DFT results

Within DFT-PBEsol, Na2TeBr4I2 (space group I4/m, No. 87) (remark: doubtful) is found to have a mh* (harmonic average over directions) of 0.204 m₀. CsSr2O6I (space group R-3) was studied in DFT (LDA), where its mh* (harmonic average over directions) equals 2.814 m₀. Within DFT-PBEsol, Be4IrGa (space group F-43m) (remark: doubtful: the gap is so narrow that the bands may be inverted) is found to have a mh* (harmonic average over directions) of 0.227 m₀. Within TASK, Al2B3P4As (space group R3m, No. 160) is found to have a mh* (harmonic average over directions) of 0.382 m₀. CsGeFBr2 (space group P21/m) was studied in WC, where its mh* (harmonic average over directions) equals 1.029 m₀. Within DFT (r2SCAN), KCsO2 (space group C2/c, No. 15) is found to have a mh* (harmonic average over directions) of 3.513 m₀. Li2SiN2 (space group I4/mmm, No. 139) was studied in DFT (r2SCAN), where its mh* (harmonic average over directions) equals 1.312 m₀. BaCsSbBr6 (space group P312, No. 149) was studied in DFT (LDA) (remark: doubtful: it relaxed to a cell whose proportions differ from the given one's by over 8%), where its mh* (harmonic average over directions) equals 1.824 m₀, its G_VRH equals 3.22 GPa, its Hill-averaged Young's modulus equals 8.90 GPa, its stiffness matrix element C11 equals 24.32 GPa and its stiffness matrix element C12 equals 18.43 GPa.